amorphous Ga2O3, O atom (bonded to 3 Ga; to 4 Ga without the defect; 3.97 Å from the defect) at interstitial H (charge +1; as a hydroxyl; nearest metals Ga at 2.4 Å, Ga at 2.5 Å, Ga at 2.7 Å, Ga at 3.0 Å and Ga at 3.5 Å) | DFT-r2SCAN (remark: such values missed their lab check; a learned potential made the glass; includes a lasting rearrangement of the glass) | C_Q(¹⁷O): 5.32 MHz | η (EFG): 0.34
SiH2Cl adsorbed on Si-terminated tetragonal MoSi2(112) precovered with 3.6 (Cp) per nm², surface cell area 1.65 nm² | rev-vdW-DF2 (remark: this method missed its lab check on clean surfaces; an adsorbed state may be short-lived; the search may have missed a lower arrangement of the layer; the clean surface's cell may differ in width) | E_ads − E_ads(clean surface), positive if weaker: 0.85 eV
amorphous Ga-Zn oxide (Ga:Zn = 2:1), H atom (neighbours Ga at 1.57 Å (which has 4 O); nearest O at 2.52 and 2.59 Å) at interstitial H (charge -1; as H on metal; nearest metals Ga at 1.6 Å, Ga at 2.5 Å, Ga at 2.9 Å, Ga at 3.0 Å and Ga at 3.2 Å) | HSE06 on r2SCAN geometries (remark: such values missed their lab check, which had only other elements; a learned potential made the glass; usually not the lowest form at this charge) | C_Q(²H): 0.069 MHz | η (EFG): 0.15
rock salt GaN with Be on 12.5% of the cation sites and Sn on 12.5% of the cation sites, stress-free, one quasi-random Ga36Be6Sn6N48 cell | r2SCAN+rVV10 | V/N_cation: 19.46 Å3